Relaxed structures from a DFT study of interstitial C near the interface of nitrided SiO2 on the polar faces of 4H-SiC

They can include metastable forms and reference structures, such as a clean host or a free molecule. Learned potentials proposed many of the starting structures, and made any amorphous part.

A periodic cell (C84H3N13O62Si122, charge -2), relaxed in HSE06:
284
Lattice="11.0972 0 0 -0.4268 11.089 0 -0.4669 -0.38 26.8402" pbc="T T T"
C 8 0.643 0.578
C 1.976 2.024 0.742
C 6.406 6.879 0.683
C 3.317 7.298 0.704
C 0.211 7.915 0.707
C 10.095 2.923 0.835
N 7.082 3.459 0.816
N 4.146 4.206 0.835
C 1.22 5.042 0.885
N 5.384 9.677 0.911
N 10.531 10.946 0.939
N 4.977 1.374 0.958
N 8.38 8.774 0.953
N 2.432 10.244 0.987
N 9.217 5.796 1.051
Si 9.719 1.115 1.341
Si 5.028 7.987 1.275
Si 10.047 9.266 1.327
Si 7.108 10.003 1.294
Si 1.554 0.31 1.392
Si 6.669 1.845 1.368
Si 3.719 2.584 1.36
Si 0.743 3.317 1.443
Si 8.689 4.106 1.425
Si 3.012 5.48 1.396
Si 1.996 8.533 1.36
Si 4.109 10.795 1.405
Si -0.171 6.215 1.486
Si 8.051 7.056 1.489
C 9.678 1.12 3.245
C 4.995 7.795 3.203
C 10.131 9.225 3.244
C 7.125 10.023 3.222
C 1.57 0.369 3.284
C 6.703 1.847 3.253
C 3.7 2.598 3.261
C 0.733 3.326 3.314
C 8.793 4.068 3.3
C 2.899 5.549 3.279
C -0.125 6.271 3.339
C 7.989 7.054 3.342
C 1.992 8.486 3.256
C 4.125 10.74 3.29
C 5.861 4.836 3.401
Si 6.268 0.142 3.893
Si 3.28 0.884 3.905
Si 0.293 1.598 3.9
Si 8.39 2.343 3.898
Si 5.433 3.147 3.859
Si 2.454 3.832 3.909
Si 10.52 4.543 3.917
Si 7.502 5.309 3.92
Si 4.624 6.037 3.867
Si 1.603 6.761 3.899
Si 9.692 7.525 3.933
Si 6.694 8.29 3.88
Si 3.711 9.002 3.878
Si 0.724 9.728 3.893
Si 8.836 10.474 3.865
C 6.274 0.129 5.799
C 3.284 0.873 5.805
C 0.296 1.6 5.797
C 8.406 2.342 5.799
C 5.424 3.071 5.793
C 2.446 3.832 5.804
C 10.542 4.557 5.808
C 7.578 5.322 5.83
C 4.564 6.078 5.8
C 1.587 6.78 5.801
C 9.694 7.532 5.82
C 6.692 8.274 5.794
C 3.707 9.002 5.791
C 0.727 9.729 5.795
C 8.835 10.47 5.776
Si 1.58 0.365 6.402
Si 9.683 1.104 6.397
Si 6.694 1.857 6.414
Si 3.733 2.599 6.407
Si 0.736 3.331 6.403
Si 8.827 4.081 6.41
Si 5.848 4.821 6.372
Si 2.883 5.563 6.409
Si -0.127 6.292 6.406
Si 7.98 7.037 6.423
Si 4.987 7.774 6.42
Si 2.008 8.501 6.421
Si 10.119 9.25 6.42
Si 7.124 9.989 6.411
Si 4.137 10.726 6.413
C 1.584 0.358 8.29
C 9.689 1.096 8.284
C 6.706 1.856 8.316
C 3.732 2.599 8.299
C 0.736 3.33 8.298
C 8.829 4.079 8.291
C 5.846 4.816 8.301
C 2.877 5.555 8.302
C -0.131 6.299 8.293
C 7.982 7.041 8.326
C 4.992 7.774 8.324
C 2.006 8.502 8.33
C 10.12 9.254 8.32
C 7.126 9.989 8.314
C 4.138 10.722 8.32
Si -0.116 -0.112 8.936
Si 7.985 0.625 8.934
Si 4.996 1.362 8.937
Si 2.037 2.073 8.885
Si 10.093 2.831 8.865
Si 7.126 3.591 8.927
Si 4.149 4.323 8.94
Si 1.167 5.088 8.888
Si 9.268 5.797 8.929
Si 6.271 6.536 8.937
Si 8.411 8.766 8.942
Si 5.42 9.489 8.948
Si 3.29 7.27 8.956
Si 0.293 8.012 8.951
Si 2.43 10.227 8.954
C 10.089 2.827 10.718
C -0.106 -0.104 10.846
C 7.99 0.628 10.837
C 4.993 1.359 10.839
C 2.048 2.059 10.752
C 7.139 3.592 10.832
C 1.169 5.101 10.756
C 9.276 5.795 10.838
C 6.276 6.538 10.844
C 8.416 8.774 10.841
C 4.15 4.323 10.862
C 3.281 7.263 10.871
C 0.281 8.01 10.867
C 5.415 9.478 10.855
C 2.425 10.22 10.873
Si 0.736 3.327 11.141
Si 9.711 1.137 11.434
Si 6.701 1.868 11.437
Si 8.867 4.056 11.43
Si 7.992 7.04 11.432
Si 1.593 0.388 11.502
Si 3.707 2.595 11.461
Si 5.868 4.816 11.478
Si 2.848 5.533 11.493
Si -0.117 6.268 11.488
Si 4.988 7.743 11.494
Si 1.987 8.486 11.49
Si 10.12 9.274 11.476
Si 7.121 9.994 11.454
Si 4.141 10.719 11.464
C 0.74 3.32 12.867
C 9.731 1.164 13.335
C 6.686 1.879 13.311
C 8.004 7.052 13.301
C 7.112 10.003 13.344
C 3.692 2.606 13.376
C 8.908 4.042 13.351
C 5.912 4.825 13.4
C 2.829 5.494 13.44
C -0.122 6.242 13.447
C 4.971 7.713 13.423
C 1.97 8.474 13.38
C 10.116 9.306 13.39
C 4.139 10.704 13.359
C 1.596 0.41 13.498
Si 6.258 0.156 13.946
Si 0.362 1.832 13.889
Si 8.41 2.351 13.919
Si 2.214 3.727 13.885
Si -0.369 4.373 13.891
Si 7.674 5.324 13.921
Si 3.685 8.973 13.936
Si 8.805 10.549 13.944
Si 3.34 0.883 14.01
Si 5.426 3.122 13.994
Si 9.684 7.573 13.953
Si 6.704 8.256 13.968
Si 4.558 5.951 14.066
Si 1.57 6.722 14.099
Si 0.723 9.735 14.072
C 0.734 3.29 15.18
H 6.724 8.25 15.449
O 7.986 5.441 15.533
O 3.65 0.969 15.634
O 8.393 2.19 15.559
O 3.487 8.931 15.56
O 8.55 10.741 15.578
N 6.306 0.411 15.689
O 4.564 5.663 15.709
N 9.523 7.762 15.666
N 5.383 3.101 15.757
N 0.743 9.419 15.818
N 1.638 6.787 15.883
Si 7.925 0.759 16.191
Si 5.066 1.466 16.299
H 0.716 3.262 16.267
Si 2.134 8.43 16.304
Si 9.016 6.306 16.429
O 10.384 5.438 16.716
Si -0.61 8.763 16.694
Si 5.037 4.488 16.752
Si 0.623 6.257 17.219
O 6.16 5.173 17.714
O 8.258 6.757 17.749
O 0.039 7.689 17.733
O 7.919 0.887 17.767
O 2.586 8.432 17.832
O 9.76 9.68 17.807
O 4.934 1.514 17.913
O 3.969 3.922 17.873
Si 6.916 6.345 18.532
O 1.152 5.653 18.647
O 6.001 7.675 18.668
O 0.337 0.611 18.756
Si 4.034 2.571 18.791
O 2.547 1.962 18.937
Si 10.039 10.466 19.188
Si 7.647 0.398 19.277
O 6.065 10.34 19.302
Si 2.497 8.832 19.383
O 2.116 10.403 19.417
Si 1.749 0.722 19.551
Si 5.583 8.834 19.724
O 9.04 -0.224 19.755
O 7.48 5.83 19.942
O 3.996 8.752 19.97
O 7.446 1.738 20.143
Si 0.724 6.336 20.113
O 1.478 7.802 20.118
O 10.174 6.217 20.208
O 4.632 2.744 20.263
O -0.356 9.813 20.526
Si 8.818 5.525 20.811
O 8.927 3.898 20.876
O 1.385 0.89 21.125
O 6.31 8.451 21.103
Si 7.919 2.717 21.363
O 1.243 5.592 21.442
Si 5.126 2.591 21.812
Si 0.204 10.695 21.801
O 6.546 3.385 21.9
O 7.577 10.499 22.127
O 5.48 1.05 22.2
O 8.517 6.102 22.275
O 8.66 1.865 22.522
Si 6.642 9.237 22.463
O 10.508 0.054 22.722
O 4.009 3.046 22.823
O 1.261 9.952 22.761
Si 8.969 0.351 23.01
Si 1.37 5.628 23.082
O 5.296 9.767 23.151
O 7.464 8.26 23.405
Si 5.279 0.176 23.549
O 2.216 6.965 23.476
O 1.921 4.243 23.607
Si 7.767 6.696 23.563
O -0.078 5.95 23.77
O 3.725 0.15 23.903
O 6.407 5.916 23.881
Si 1.973 10.375 24.168
Si 3.436 3.629 24.25
O 3.953 5.194 24.26
O 8.659 -0.015 24.567
O 4.527 7.611 24.722
O 6.168 0.674 24.814
Si 5.114 6.094 24.836
O 8.715 6.631 24.84
Si 2.904 7.569 24.794
O 2.358 9.059 24.979
O 1.425 0.154 25.093
O 2.552 2.527 25.123
Si 10.155 6.004 25.125
O -0.128 2.145 25.237
O 4.86 3.227 25.328
O 8.239 2.3 25.364
Si 7.613 0.786 25.543
O 9.863 4.452 25.526
Si 1.361 1.66 25.696
Si 9.677 2.882 25.861
O 2.557 6.724 26.148
O -0.252 7.087 26.16
C 5.622 5.627 26.531
H 0.779 4.648 26.634
Si 5.278 3.841 26.757

A periodic cell (C84H3N13O62Si122, charge -3, net moment 1 μB), relaxed in HSE06:
284
Lattice="11.0972 0 0 -0.4268 11.089 0 -0.4669 -0.38 26.8402" pbc="T T T"
C 7.985 0.649 0.58
C 1.965 2.019 0.745
C 6.397 6.858 0.703
C 3.314 7.282 0.709
C 0.207 7.92 0.715
C 10.079 2.927 0.837
N 7.049 3.473 0.82
N 4.113 4.193 0.857
C 1.204 5.043 0.894
N 5.374 9.649 0.931
N 10.531 10.957 0.947
N 4.962 1.363 0.968
N 9.211 5.806 1.041
N 8.401 8.811 0.951
N 2.425 10.238 0.996
Si 9.707 1.119 1.339
Si 5.055 7.912 1.293
Si 10.046 9.278 1.332
Si 7.096 9.992 1.285
Si 1.551 0.308 1.395
Si 6.65 1.86 1.363
Si 3.706 2.575 1.366
Si 0.729 3.317 1.442
Si 8.655 4.123 1.409
Si 3 5.474 1.399
Si 8.012 7.076 1.431
Si 1.998 8.523 1.356
Si 4.11 10.774 1.41
Si -0.191 6.218 1.484
C 9.667 1.121 3.248
C 4.978 7.795 3.235
C 7.116 10.022 3.225
C 1.562 0.368 3.292
C 6.69 1.846 3.257
C 3.687 2.59 3.273
C 0.721 3.325 3.318
C 8.779 4.072 3.294
C 2.885 5.547 3.288
C -0.138 6.273 3.342
C 7.978 7.062 3.322
C 1.984 8.484 3.261
C 10.127 9.229 3.252
C 4.114 10.736 3.302
C 5.842 4.826 3.447
Si 6.26 0.138 3.891
Si 3.272 0.879 3.91
Si 0.283 1.597 3.898
Si 8.376 2.348 3.891
Si 5.419 3.139 3.867
Si 2.444 3.83 3.909
Si 10.505 4.545 3.909
Si 7.491 5.319 3.906
Si 4.61 6.039 3.875
Si 1.591 6.76 3.898
Si 9.673 7.527 3.922
Si 6.683 8.285 3.874
Si 3.704 8.997 3.886
Si 0.717 9.725 3.894
Si 8.825 10.473 3.861
C 6.265 0.127 5.805
C 3.274 0.87 5.814
C 0.287 1.599 5.801
C 8.396 2.344 5.8
C 5.414 3.061 5.805
C 2.437 3.83 5.811
C 10.533 4.556 5.808
C 7.573 5.326 5.829
C 4.55 6.078 5.814
C 1.576 6.78 5.807
C 9.685 7.533 5.82
C 6.685 8.273 5.8
C 3.696 9.003 5.805
C 0.719 9.728 5.801
C 8.827 10.47 5.779
Si 1.571 0.364 6.402
Si 9.674 1.105 6.393
Si 6.686 1.853 6.414
Si 3.724 2.596 6.41
Si 0.727 3.331 6.401
Si 8.818 4.083 6.405
Si 5.84 4.819 6.355
Si 2.873 5.562 6.41
Si -0.137 6.293 6.401
Si 7.973 7.037 6.419
Si 4.978 7.774 6.42
Si 1.999 8.501 6.422
Si 10.11 9.249 6.415
Si 7.116 9.986 6.409
Si 4.128 10.725 6.414
C 1.577 0.357 8.295
C 9.682 1.096 8.287
C 6.701 1.854 8.322
C 3.724 2.599 8.306
C 0.729 3.33 8.302
C 8.822 4.078 8.294
C 5.841 4.816 8.301
C 2.869 5.554 8.308
C -0.138 6.298 8.296
C 7.976 7.041 8.331
C 4.987 7.774 8.33
C 1.998 8.501 8.337
C 10.113 9.253 8.323
C 7.121 9.989 8.319
C 4.133 10.722 8.328
Si -0.123 -0.112 8.934
Si 7.979 0.624 8.934
Si 4.991 1.363 8.937
Si 2.03 2.073 8.886
Si 10.086 2.83 8.863
Si 7.119 3.591 8.924
Si 4.144 4.323 8.938
Si 1.16 5.088 8.888
Si 9.261 5.797 8.927
Si 6.265 6.534 8.935
Si 0.286 8.011 8.95
Si 8.405 8.765 8.942
Si 5.414 9.488 8.948
Si 3.284 7.269 8.956
Si 2.424 10.227 8.954
C 10.084 2.827 10.721
C -0.111 -0.104 10.849
C 7.986 0.627 10.841
C 4.989 1.359 10.844
C 2.044 2.059 10.756
C 7.134 3.592 10.834
C 1.164 5.101 10.759
C 9.271 5.794 10.841
C 6.273 6.537 10.847
C 8.413 8.774 10.846
C 4.146 4.323 10.865
C 3.277 7.262 10.875
C 0.277 8.009 10.871
C 5.411 9.478 10.86
C 2.421 10.22 10.877
Si 0.731 3.327 11.14
Si 9.707 1.137 11.434
Si 6.697 1.869 11.437
Si 8.863 4.056 11.429
Si 7.989 7.04 11.433
Si 1.589 0.388 11.502
Si 3.704 2.595 11.46
Si 5.864 4.816 11.478
Si 2.844 5.533 11.492
Si -0.121 6.268 11.487
Si 4.985 7.743 11.494
Si 1.983 8.486 11.489
Si 10.116 9.274 11.477
Si 7.117 9.994 11.455
Si 4.138 10.72 11.464
C 0.737 3.32 12.868
C 9.729 1.164 13.338
C 6.684 1.879 13.313
C 8.003 7.052 13.305
C 7.11 10.003 13.347
C 3.69 2.607 13.379
C 8.906 4.041 13.352
C 5.911 4.825 13.404
C 2.827 5.494 13.441
C -0.123 6.242 13.45
C 4.97 7.712 13.425
C 1.969 8.475 13.382
C 10.115 9.307 13.394
C 4.137 10.705 13.361
C 1.594 0.41 13.501
Si 6.257 0.157 13.948
Si 0.36 1.832 13.89
Si 8.408 2.351 13.92
Si 2.211 3.727 13.885
Si -0.371 4.372 13.891
Si 7.675 5.323 13.924
Si 3.685 8.974 13.934
Si 8.803 10.549 13.947
Si 3.338 0.884 14.011
Si 5.424 3.123 13.996
Si 9.684 7.574 13.955
Si 6.703 8.256 13.969
Si 4.556 5.95 14.067
Si 1.57 6.723 14.099
Si 0.723 9.735 14.073
C 0.732 3.29 15.181
O 7.999 5.438 15.535
H 6.723 8.251 15.45
O 3.649 0.97 15.636
O 8.392 2.191 15.56
O 3.491 8.933 15.559
O 8.548 10.742 15.582
N 6.304 0.412 15.691
O 4.561 5.661 15.712
N 9.533 7.76 15.669
N 5.383 3.102 15.761
N 0.749 9.42 15.82
N 1.645 6.789 15.883
Si 7.923 0.759 16.195
Si 5.064 1.466 16.301
H 0.714 3.263 16.269
Si 2.141 8.431 16.306
Si 9.026 6.306 16.432
O 10.394 5.439 16.728
Si -0.601 8.761 16.698
Si 5.038 4.489 16.756
Si 0.639 6.256 17.223
O 6.161 5.182 17.713
O 8.258 6.765 17.742
O 0.054 7.689 17.734
O 7.919 0.891 17.77
O 2.6 8.438 17.831
O 9.773 9.678 17.811
O 4.933 1.511 17.914
O 3.975 3.92 17.88
Si 6.922 6.35 18.534
O 1.193 5.655 18.64
O 6.011 7.682 18.676
O 0.35 0.607 18.763
Si 4.04 2.568 18.8
O 2.552 1.962 18.948
Si 10.052 10.463 19.196
Si 7.656 0.405 19.285
O 6.073 10.348 19.304
Si 2.514 8.833 19.386
O 2.131 10.403 19.419
Si 1.759 0.718 19.565
O 9.05 -0.223 19.748
Si 5.601 8.841 19.738
O 7.498 5.83 19.934
O 4.011 8.755 19.974
O 7.466 1.749 20.144
O 10.203 6.196 20.149
Si 0.752 6.329 20.111
O 1.496 7.801 20.113
O 4.646 2.738 20.265
O -0.348 9.81 20.533
Si 8.85 5.534 20.791
O 8.932 3.907 20.874
O 1.395 0.879 21.136
O 6.338 8.467 21.108
Si 7.925 2.729 21.371
O 1.251 5.6 21.451
Si 5.127 2.578 21.824
Si 0.209 10.688 21.819
O 6.545 3.38 21.906
O 7.575 10.55 22.108
O 5.498 1.035 22.191
O 8.613 6.166 22.234
O 8.683 1.891 22.526
Si 6.684 9.26 22.468
O 10.509 0.058 22.724
O 3.991 2.997 22.823
O 1.258 9.936 22.774
Si 8.972 0.373 23.017
Si 1.393 5.646 23.101
O 5.335 9.763 23.166
O 7.583 8.318 23.372
Si 5.288 0.169 23.549
Si 7.811 6.731 23.509
O 2.247 6.975 23.477
O 1.942 4.266 23.627
O 6.413 5.998 23.675
O -0.059 5.967 23.781
O 3.73 0.135 23.875
O 4.04 5.175 24.171
Si 1.989 10.355 24.18
Si 3.46 3.629 24.26
O 8.647 -0.004 24.564
O 4.573 7.591 24.695
O 6.161 0.685 24.814
Si 5.21 6.071 24.783
O 8.707 6.596 24.816
Si 2.964 7.552 24.799
O 2.406 9.048 24.982
O 1.438 0.133 25.104
O 2.522 2.518 25.094
Si 10.156 6 25.127
O -0.146 2.107 25.243
O 4.808 3.198 25.347
O 8.232 2.307 25.362
O 9.888 4.44 25.513
Si 7.603 0.796 25.552
Si 1.356 1.647 25.696
Si 9.674 2.877 25.865
O 2.572 6.715 26.144
O -0.27 7.093 26.164
C 5.663 5.604 26.442
H 0.77 4.649 26.643
Si 5.232 3.903 26.749

A periodic cell (C84H3N13O62Si122, charge -4), relaxed in HSE06:
284
Lattice="11.0972 0 0 -0.4268 11.089 0 -0.4669 -0.38 26.8402" pbc="T T T"
C 7.973 0.647 0.581
C 1.96 2.017 0.745
C 3.309 7.27 0.712
C 0.208 7.924 0.722
C 10.065 2.932 0.838
N 7.022 3.478 0.823
C 6.383 6.789 0.769
N 4.092 4.184 0.873
C 1.192 5.043 0.9
N 8.422 8.836 0.938
N 5.364 9.614 0.944
N 4.953 1.35 0.977
N 9.212 5.817 1.034
N 2.421 10.232 1.001
N 10.535 10.968 0.952
Si 9.698 1.122 1.336
Si 5.07 7.83 1.326
Si 10.051 9.288 1.33
Si 7.084 9.97 1.276
Si 1.551 0.308 1.396
Si 6.637 1.868 1.357
Si 3.701 2.57 1.369
Si 0.718 3.318 1.439
Si 8.62 4.144 1.39
Si 2.993 5.47 1.396
Si 7.986 7.092 1.397
Si 2.001 8.514 1.355
Si 4.113 10.753 1.411
Si -0.203 6.221 1.482
C 7.111 10.019 3.228
C 1.558 0.367 3.298
C 9.659 1.123 3.25
C 6.681 1.842 3.261
C 3.679 2.584 3.282
C 0.713 3.324 3.32
C 8.767 4.077 3.288
C 2.876 5.547 3.294
C -0.145 6.275 3.345
C 7.973 7.071 3.317
C 4.966 7.796 3.273
C 1.98 8.482 3.268
C 10.125 9.233 3.257
C 4.108 10.731 3.31
C 5.828 4.815 3.51
Si 6.255 0.132 3.889
Si 3.267 0.875 3.912
Si 0.276 1.596 3.895
Si 8.366 2.352 3.884
Si 5.409 3.127 3.876
Si 2.438 3.829 3.908
Si 10.493 4.547 3.902
Si 7.486 5.33 3.896
Si 4.598 6.041 3.885
Si 1.583 6.76 3.898
Si 9.662 7.529 3.915
Si 6.677 8.282 3.872
Si 3.699 8.996 3.896
Si 0.713 9.723 3.893
Si 8.817 10.471 3.857
C 6.26 0.122 5.81
C 3.267 0.867 5.821
C 0.281 1.598 5.804
C 8.389 2.344 5.802
C 5.405 3.047 5.817
C 2.432 3.828 5.816
C 10.527 4.555 5.809
C 7.573 5.328 5.831
C 4.538 6.08 5.827
C 1.569 6.779 5.813
C 9.68 7.534 5.822
C 6.681 8.271 5.809
C 3.686 9.005 5.819
C 0.714 9.728 5.806
C 8.821 10.47 5.783
Si 5.835 4.815 6.329
Si 1.565 0.362 6.401
Si 9.667 1.105 6.39
Si 6.68 1.848 6.415
Si 3.717 2.591 6.412
Si 0.721 3.331 6.397
Si 8.812 4.084 6.401
Si 2.865 5.562 6.413
Si -0.144 6.292 6.398
Si 7.969 7.037 6.417
Si 4.972 7.774 6.42
Si 1.992 8.5 6.425
Si 10.104 9.248 6.413
Si 7.111 9.983 6.408
Si 4.122 10.724 6.417
C 1.572 0.357 8.3
C 9.678 1.095 8.289
C 6.698 1.853 8.328
C 3.717 2.598 8.312
C 0.723 3.329 8.306
C 8.818 4.077 8.296
C 5.837 4.814 8.298
C 2.863 5.553 8.315
C -0.144 6.297 8.299
C 7.972 7.041 8.336
C 4.982 7.774 8.337
C 1.992 8.5 8.344
C 10.108 9.252 8.327
C 7.116 9.989 8.325
C 4.129 10.722 8.335
Si -0.128 -0.113 8.933
Si 7.975 0.623 8.934
Si 4.987 1.363 8.937
Si 2.025 2.073 8.886
Si 10.08 2.83 8.862
Si 7.113 3.592 8.92
Si 4.142 4.324 8.935
Si 1.154 5.087 8.888
Si 9.256 5.796 8.925
Si 6.26 6.531 8.932
Si 0.28 8.01 8.95
Si 8.4 8.764 8.942
Si 5.411 9.487 8.949
Si 3.28 7.268 8.955
Si 2.42 10.226 8.953
C 10.081 2.826 10.724
C 7.983 0.626 10.846
C 4.986 1.36 10.848
C 2.04 2.059 10.76
C 7.131 3.592 10.836
C 1.16 5.1 10.763
C 9.268 5.793 10.844
C -0.114 -0.104 10.852
C 4.143 4.323 10.868
C 6.27 6.537 10.85
C 3.274 7.262 10.878
C 0.272 8.009 10.875
C 8.409 8.774 10.85
C 5.408 9.478 10.865
C 2.417 10.22 10.881
Si 0.727 3.326 11.14
Si 9.704 1.136 11.434
Si 6.694 1.869 11.437
Si 8.859 4.055 11.428
Si 7.985 7.039 11.433
Si 1.585 0.388 11.501
Si 3.701 2.595 11.46
Si 5.862 4.816 11.478
Si 2.841 5.533 11.491
Si -0.125 6.267 11.487
Si 4.982 7.742 11.493
Si 1.98 8.485 11.489
Si 10.113 9.274 11.477
Si 7.114 9.994 11.456
Si 4.135 10.72 11.463
C 0.735 3.32 12.869
C 9.726 1.164 13.34
C 6.682 1.879 13.316
C 8.002 7.052 13.308
C 3.688 2.608 13.381
C 8.905 4.04 13.354
C 5.91 4.826 13.408
C 2.825 5.493 13.444
C 4.968 7.712 13.428
C 1.967 8.475 13.383
C 10.114 9.308 13.397
C 7.108 10.003 13.351
C 4.135 10.706 13.363
C 1.592 0.411 13.504
C -0.125 6.242 13.453
Si 6.255 0.157 13.949
Si 0.358 1.832 13.891
Si 8.406 2.351 13.92
Si 2.209 3.728 13.885
Si -0.374 4.373 13.891
Si 7.675 5.323 13.925
Si 3.684 8.975 13.933
Si 8.801 10.55 13.949
Si 3.336 0.885 14.011
Si 5.423 3.123 13.997
Si 9.684 7.574 13.956
Si 6.701 8.256 13.97
Si 4.555 5.95 14.068
Si 1.569 6.724 14.099
Si 0.723 9.736 14.074
C 0.729 3.29 15.183
O 8.007 5.436 15.537
H 6.722 8.249 15.452
O 3.647 0.972 15.638
O 8.39 2.191 15.562
O 3.493 8.935 15.559
O 8.546 10.742 15.585
N 6.303 0.412 15.693
O 4.559 5.662 15.714
N 9.538 7.761 15.671
N 5.383 3.103 15.763
N 0.752 9.423 15.821
N 1.649 6.792 15.884
Si 7.922 0.76 16.198
Si 5.063 1.467 16.302
H 0.712 3.264 16.27
Si 2.144 8.434 16.307
Si 9.032 6.307 16.434
O 10.4 5.442 16.737
Si -0.596 8.761 16.7
Si 5.039 4.491 16.759
Si 0.648 6.258 17.227
O 6.161 5.188 17.713
O 8.258 6.773 17.737
O 0.062 7.691 17.735
O 7.919 0.895 17.772
O 2.608 8.447 17.831
O 9.78 9.679 17.813
O 4.93 1.51 17.914
O 3.978 3.92 17.882
Si 6.926 6.354 18.537
O 1.22 5.659 18.635
O 6.018 7.687 18.68
O 0.359 0.605 18.764
Si 4.044 2.568 18.805
O 2.554 1.964 18.954
Si 10.059 10.462 19.2
Si 7.662 0.412 19.292
O 6.079 10.355 19.304
Si 2.525 8.837 19.388
O 2.142 10.408 19.421
Si 1.765 0.719 19.574
O 9.056 -0.221 19.743
Si 5.613 8.848 19.746
O 7.512 5.829 19.928
O 4.022 8.76 19.974
O 7.482 1.76 20.142
O 10.223 6.182 20.111
Si 0.769 6.328 20.112
O 1.506 7.805 20.108
O 4.659 2.735 20.262
O -0.341 9.81 20.535
Si 8.871 5.543 20.782
O 8.936 3.916 20.88
O 1.396 0.876 21.141
O 6.358 8.479 21.109
Si 7.929 2.739 21.379
O 1.259 5.612 21.457
Si 5.129 2.571 21.829
Si 0.212 10.685 21.83
O 6.544 3.381 21.906
O 7.573 10.577 22.096
O 5.519 1.029 22.18
O 8.675 6.218 22.205
O 8.695 1.905 22.529
Si 6.707 9.271 22.472
O 10.507 0.061 22.723
O 3.974 2.959 22.813
O 1.258 9.928 22.78
Si 8.971 0.384 23.024
Si 1.415 5.667 23.115
O 5.352 9.763 23.167
O 7.649 8.353 23.355
Si 5.295 0.169 23.544
O 6.425 6.052 23.548
Si 7.837 6.755 23.478
O 2.277 6.987 23.477
O 1.967 4.288 23.633
O 3.732 0.139 23.841
O -0.039 5.981 23.79
O 4.117 5.149 24.102
Si 2.007 10.348 24.183
Si 3.479 3.629 24.259
O 8.639 -0.001 24.562
O 4.617 7.569 24.67
O 6.159 0.687 24.81
Si 5.288 6.041 24.76
O 8.713 6.584 24.793
Si 3.02 7.546 24.802
O 2.462 9.05 24.972
O 1.45 0.118 25.107
O 2.492 2.515 25.062
Si 10.16 5.999 25.13
O -0.161 2.08 25.248
O 8.228 2.307 25.358
O 4.767 3.163 25.356
O 9.903 4.432 25.498
Si 7.595 0.8 25.561
Si 1.353 1.64 25.694
Si 9.669 2.875 25.867
O 2.573 6.728 26.139
O -0.279 7.096 26.168
C 5.697 5.587 26.39
H 0.764 4.65 26.649
Si 5.193 3.954 26.726
